Formula & Symmetry & Functional & Result \\
\hline
ZnFeO(AsO$_4$) & P2$_1$2$_1$2$_1$, orthorhombic & r2SCAN+U & single-crystal elastic constant C11 131 GPa; single-crystal elastic constant C12 33.2 GPa; single-crystal elastic constant C13 56.2 GPa; single-crystal elastic constant C22 84.2 GPa; single-crystal elastic constant C23 41.6 GPa; single-crystal elastic constant C33 204 GPa \\
Ag$_2$MgGeTe$_4$ & I$\bar{4}$2m, tetragonal & r2SCAN+rVV10 & single-crystal elastic constant C11 55.9 GPa; single-crystal elastic constant C12 40.4 GPa; single-crystal elastic constant C13 39.2 GPa; single-crystal elastic constant C33 55.1 GPa; single-crystal elastic constant C44 17.8 GPa; single-crystal elastic constant C66 18.8 GPa \\
C$_{12}$H$_{14}$Cl$_2$N$_2$O$_8$ & P$\bar{1}$, triclinic & r2SCAN+rVV10 & single-crystal elastic constant C24 0.3 GPa; single-crystal elastic constant C25 0.1 GPa; single-crystal elastic constant C26 1.5 GPa; single-crystal elastic constant C34 0.0 GPa; single-crystal elastic constant C35 2.0 GPa; single-crystal elastic constant C36 3.7 GPa \\
La$_2$Mg$_4$RhAg & Amm2, orthorhombic & r2SCAN meta-GGA & single-crystal elastic constant C11 68.3 GPa; single-crystal elastic constant C12 46.1 GPa; single-crystal elastic constant C13 29.6 GPa; single-crystal elastic constant C22 66.2 GPa; single-crystal elastic constant C23 31.2 GPa; single-crystal elastic constant C33 92.1 GPa \\
CaPdCu$_2$Ga$_4$ & R$\bar{3}$m, rhombohedral & r2SCAN meta-GGA & single-crystal elastic constant C11 157 GPa; single-crystal elastic constant C12 70.0 GPa; single-crystal elastic constant C13 40.1 GPa; single-crystal elastic constant C33 114 GPa; single-crystal elastic constant C44 36.2 GPa; single-crystal elastic constant C14 -21.8 GPa \\
In3AsSe3 & Pmn21 & r2SCAN+rVV10 & single-crystal elastic constant C11 73.6 GPa; single-crystal elastic constant C12 9.4 GPa; single-crystal elastic constant C13 22.3 GPa; single-crystal elastic constant C22 64.7 GPa; single-crystal elastic constant C23 23.5 GPa; single-crystal elastic constant C33 41.4 GPa \\
Mg$_4$Pd$_3$Cu & R$\bar{3}$m, rhombohedral & r2SCAN meta-GGA & single-crystal elastic constant C11 162 GPa; single-crystal elastic constant C12 71.4 GPa; single-crystal elastic constant C13 54.9 GPa; single-crystal elastic constant C33 178 GPa; single-crystal elastic constant C44 27.8 GPa; single-crystal elastic constant C14 -23.8 GPa \\
FePt$_5$Bi & P4/mmm, tetragonal & r2SCAN meta-GGA & single-crystal elastic constant C11 234 GPa; single-crystal elastic constant C12 151 GPa; single-crystal elastic constant C13 142 GPa; single-crystal elastic constant C33 215 GPa; single-crystal elastic constant C44 46.4 GPa; single-crystal elastic constant C66 104 GPa \\